Calculated properties

MACE-MPA-0 (machine-learned potential) run on Pd6Ge2S (P-62m) (remark: doubtful: it relaxed to a cell whose proportions differ from the given one's by over 8%) finished: cell volume per atom = 15 Å³/atom
r²SCAN+SOC run on NbSi2C3 (P63mc) finished: DOS within ~0.4 eV of EF = 0.307 states/eV per atom
r2SCAN meta-GGA run on Hg2MgZn3S6 (Cm), +6.75% shear strain between [001] and [010] (remark: without LO-TO splitting) finished: highest phonon wavenumber at q = 0 (without LO–TO splitting) = 362 cm^-1
GLLB-SC run on MgCdHgZnSe4 (Pm) finished: hole effective mass (harmonic mean over directions) = 0.289 m_0
PBEsol+SOC run on Fe4Al3Ge (P4/mmm) finished: magnetic moment per atom = 0.2 μB per atom
AM05 run on AgAl5 (Pmmm) finished: calculated energy band gap = 0.0 eV
rVV10 run on AgAuS2 (C2/m) finished: bulk modulus B = 39 GPa
r²SCAN+SOC run on Ge2Si3C2 (R3m), at p = 4 GPa finished: cell volume per atom = 14 Å³/atom
SevenNet-0+D3(BJ) (machine-learned potential) run on Mg2Cd2Se2TeS (P1) finished: Hill shear modulus = 12.57 GPa, Young's modulus (Voigt–Reuss–Hill average) = 34.64 GPa, max. Γ phonon freq. (computed cell) = 325.1 cm^-1, isotropic Poisson ratio (VRH) = 0.378, longitudinal wave velocity of the polycrystalline aggregate = 3.795 km s⁻¹, isotropic aggregate VS = 1.682 km s⁻¹
optB86b-vdW run on CsCu4P3 (R-3m) finished: cell volume per atom = 19 Å³/atom
GW (G0W0@HSE06) run on Cd2Si2P3Sb (C2) finished: calculated minimum direct band gap = 1.550 eV
HISS run on LaZnCd (P63/mmc) finished: bulk modulus B = 44 GPa